{"compound": "LaAg3S3", "space_group": "R-3, no. 148", "method": "r²SCAN shifted to the HSE06 gap", "theoretical onset above band gap [eV]": 0.07, "onset of direct absorption at 10 per μm [eV]": 3.34, "direct absorption at 589 nm [per μm]": 0.00, "efficiency of an ideal solar cell 0.5 μm thick by direct absorption [%]": 15.6}
{"compound": "K2ZnS2", "space_group": "Ibam, no. 72", "method": "r²SCAN+rVV10", "quadrupole coupling size (Zn) [MHz]": 3.49, "highest NQR line (Zn) [MHz]": 1.03, "field gradient Vzz (S) [×10²¹ V/m²]": -5.86, "field gradient's asymmetry (S)": 0.05, "quadrupole coupling size (S) [MHz]": 9.84, "highest NQR line (S) [MHz]": 4.92}
{"compound": "LaIrCu", "space_group": "Imma, no. 74", "method": "r2SCAN", "states at Fermi level with spin-orbit coupling [per eV per atom]": 0.43, "cohesive energy with spin-orbit coupling [eV/atom]": 5.20}
{"compound": "Ta5Nb4Pd2", "space_group": "C2/m, no. 12", "method": "r2SCAN", "plasma frequency [eV]": 3.84, "rms Fermi velocity [×10⁵ m/s]": 3.70, "resistivity times mean free path [×10⁻¹⁶ Ω m²]": 13.5, "lowest plasma frequency [eV]": 3.18, "highest plasma frequency [eV]": 4.38, "resistivity times mean free path along best axis [×10⁻¹⁶ Ω m²]": 10.8}